First-principles data

r2SCAN on HSE06 geometries predicts that Pd on Ga's site in zinc-blende GaP in F-43m (charge 0, spin 3/2, about Td symmetry, nucleus: Pd with 4 P at 2.36 Å, part of the defect and with the most spin) (remark: transition-metal guests' couplings missed their lab check; the ground state is unsure; the orbital term is left out, and may be large) has a ¹⁰⁵Pd axial hyperfine constant b (with A∥ = a + 2b) of 0.00 MHz.
HSE06 predicts that Pd on Zr's site in monoclinic ZrO2 in P21/c (charge +1, spin 1/2, about C1 symmetry, nucleus: Pd with 6 O at 1.94 to 2.11 Å, part of the defect, 2.0 Å from the atom with the most spin) (remark: transition-metal guests' couplings missed their lab check; a lower, rearranged state exists; the orbital term is left out, and may be large) has a ¹⁰⁵Pd axial hyperfine constant b (with A∥ = a + 2b) of 3.82 MHz.
r2SCAN on HSE06 geometries predicts that a Pd-for-Si substitution in beta-N4Si3 (charge -1, spin 3/2, about Cs symmetry, nucleus: Pd with 4 N at 1.95 to 2.03 Å, part of the defect and with the most spin) (remark: transition-metal guests' couplings missed their lab check; the ground state is unsure; the orbital term is left out, and may be large) has a ¹⁰⁵Pd axial hyperfine constant b (with A∥ = a + 2b) of -5.90 MHz.